DFT results

Task: estimate the r2SCAN+U result for monoclinic Cl8Na2Ti3 (#12).
Answer: electron effective mass at 4° from the a axis 3.1 mₑ, electron effective mass m_e* along the b direction 3.4 mₑ and electron effective mass in a direction tilted 4 degrees from the perpendicular to the ab plane 12 mₑ

Q: What does r2SCAN+rVV10 give for orthorhombic H3STl (#26)?
A: The electron effective mass along a is 0.45 mₑ, the effective electron mass in the c direction is 0.46 mₑ and the electron effective mass m_e* along the b direction is 0.76 mₑ.

Task: estimate the r2SCAN+U result for triclinic BaF6V (#2).
Answer: electron effective mass at 15° from [10−1] 7.2 mₑ, electron effective mass at 13° from [111] 9.2 mₑ and electron effective mass at 19° from [1−10] 14 mₑ

Task: estimate the r2SCAN+rVV10 result for rhombohedral Br6Mo (#148).
Answer: effective mass of conduction electrons within the a–b plane 0.76 mₑ and effective electron mass in the c direction 1.1 mₑ

Q: What does r2SCAN+rVV10 give for triclinic C2H9N4NaO3S (#2)?
A: The electron effective mass at 8° from the a axis is 4.4 mₑ, the effective electron mass along a direction 10° from [010] is 24 mₑ and the electron effective mass in a direction tilted 10 degrees from the perpendicular to the ab plane is 44 mₑ.

Task: estimate the r2SCAN+U result for orthorhombic Al2FeO4 (#74).
Answer: effective electron mass in the c direction 0.39 mₑ, electron effective mass m_e* along the b direction 0.41 mₑ and electron effective mass along a 0.42 mₑ

Task: estimate the DFT (r2SCAN) result for orthorhombic K2MoO8PSm (#73).
Answer: electron effective mass along a 3.2 mₑ, effective electron mass in the c direction 9.5 mₑ and electron effective mass m_e* along the b direction 30 mₑ

Task: estimate the r2SCAN+rVV10 result for trigonal Cl6InKSr (#163).
Answer: effective mass of conduction electrons within the a–b plane 0.98 mₑ and effective electron mass in the c direction 1.2 mₑ

Task: estimate the r2SCAN+U result for monoclinic LaO8P2V (#12).
Answer: electron effective mass m_e* along the b direction 1.6 mₑ

Q: What does r2SCAN+U give for triclinic C2Li3Mn2Na3O14P2 (#1)?
A: The electron eff. mass (15° off the (100) normal) is 0.57 mₑ, the electron m* at 15° relative to the c axis is 0.63 mₑ and the effective electron mass along a direction 4° from [010] is 0.71 mₑ.

Q: What does r2SCAN+rVV10 give for triclinic C18H12O14Y2 (#2)?
A: The electron eff. mass (27° off the (100) normal) is 2.5 mₑ, the electron effective mass at 12° from [101] is 3.5 mₑ and the effective electron mass at 17° to the b* axis is 7.4 mₑ.

Q: What does r2SCAN+rVV10 give for monoclinic C16H17BrO4 (#4)?
A: The electron effective mass m_e* along the b direction is 7.3 mₑ and the effective electron mass in the c direction is 40 mₑ.

Task: estimate the DFT (r2SCAN) result for BaBi2Al2O7 (R32).
Answer: effective mass of conduction electrons within the a–b plane 0.60 mₑ and effective electron mass in the c direction 48 mₑ

Task: estimate the r2SCAN+rVV10 result for rhombohedral Cs4P2Pt (#166).
Answer: effective mass of conduction electrons within the a–b plane 2.5 mₑ and effective electron mass in the c direction 0.98 mₑ

Q: What does r2SCAN+rVV10 give for orthorhombic Cl3IK2Pt (#38)?
A: The effective electron mass in the c direction is 0.35 mₑ, the electron effective mass m_e* along the b direction is 0.67 mₑ and the electron effective mass along a is 5.0 mₑ.

Task: estimate the r2SCAN+U result for BaSr2VF8 (P2/m).
Answer: electron effective mass in a direction tilted 2 degrees from the perpendicular to the ab plane 0.52 mₑ, electron effective mass m_e* along the b direction 0.69 mₑ and electron effective mass at 2° from the a axis 0.70 mₑ

Task: estimate the r2SCAN+rVV10 result for monoclinic I2S2U (#12).
Answer: electron effective mass at 8° from the a axis 8.7 mₑ and electron effective mass in a direction tilted 8 degrees from the perpendicular to the ab plane 44 mₑ

Q: What does r2SCAN+U+rVV10 give for triclinic F8FeSb2 (#2)?
A: The electron effective mass at 8° from [111] is 1.4 mₑ, the electron effective mass at 26° from [1−1−1] is 3.0 mₑ and the electron effective mass at 3° from [01−1] is 5.1 mₑ.

Q: What does r2SCAN+U give for β-Co2O4Si?
A: The electron effective mass along a is 5.6 mₑ and the effective electron mass in the c direction is 26 mₑ.

Q: What does r2SCAN+rVV10 give for orthorhombic Bi2CuInSe5 (#36)?
A: The electron effective mass along a is 0.13 mₑ, the electron effective mass m_e* along the b direction is 0.24 mₑ and the effective electron mass in the c direction is 0.31 mₑ.

Task: estimate the r2SCAN+U result for MnCrTeO6 (C2/c).
Answer: electron effective mass in a direction tilted 15 degrees from the perpendicular to the ab plane 1.2 mₑ, electron effective mass at 15° from the a axis 1.4 mₑ and electron effective mass m_e* along the b direction 12 mₑ

Task: estimate the DFT (r2SCAN) result for trigonal F8Ga2Sn (#164).
Answer: effective mass of conduction electrons within the a–b plane 2.0 mₑ and effective electron mass in the c direction 0.50 mₑ

Task: estimate the DFT (r2SCAN) result for orthorhombic Bi3O7Ru (#20).
Answer: effective electron mass in the c direction 0.43 mₑ, electron effective mass m_e* along the b direction 0.79 mₑ and electron effective mass along a 1.6 mₑ

Task: estimate the r2SCAN+rVV10 result for KSb4F13 (I4/m).
Answer: effective mass of conduction electrons within the a–b plane 2.6 mₑ and effective electron mass in the c direction 1.0 mₑ

Q: What does r2SCAN+rVV10 give for monoclinic Mg(NO3)2·2H2O (#14)?
A: The electron effective mass along a is 2.8 mₑ, the m_e* (⊥ ab) is 4.9 mₑ and the electron effective mass m_e* along the b direction is 10 mₑ.

Q: What does DFT (r2SCAN) give for Bi2CuAlS5 (Cmc21)?
A: The effective electron mass in the c direction is 0.79 mₑ, the electron effective mass m_e* along the b direction is 0.90 mₑ and the electron effective mass along a is 1.1 mₑ.

Task: estimate the DFT (r2SCAN) result for trigonal AcCs3O8V2 (#164).
Answer: effective mass of conduction electrons within the a–b plane 1.3 mₑ and effective electron mass in the c direction 2.2 mₑ

Task: estimate the r2SCAN+rVV10 result for monoclinic Bi3K5Sn (#14).
Answer: electron effective mass m_e* along the b direction 0.089 mₑ, electron effective mass at 17° from [10−1] 0.13 mₑ and electron effective mass at 22° from [101] 0.14 mₑ

Task: estimate the DFT (r2SCAN) result for tetragonal CaH4K2 (#139).
Answer: effective mass of conduction electrons within the a–b plane 0.68 mₑ and effective electron mass in the c direction 17 mₑ

Task: estimate the r2SCAN+U result for Li6Ni2O7 (P-1).
Answer: electron effective mass at 12° from [1−10] 1.4 mₑ, electron effective mass in a direction tilted 20 degrees from the perpendicular to the ab plane 2.8 mₑ and electron effective mass at 15° from [111] 14 mₑ

Task: estimate the r2SCAN+rVV10 result for monoclinic C7H6O3S (#14).
Answer: electron effective mass m_e* along the b direction 3.8 mₑ and electron eff. mass (4° off the (100) normal) 19 mₑ

Task: estimate the r2SCAN+U result for monoclinic Bi2NiO6Tc (#14).
Answer: electron eff. mass (15° off the (100) normal) 0.59 mₑ, electron effective mass m_e* along the b direction 0.80 mₑ and electron m* at 15° relative to the c axis 1.1 mₑ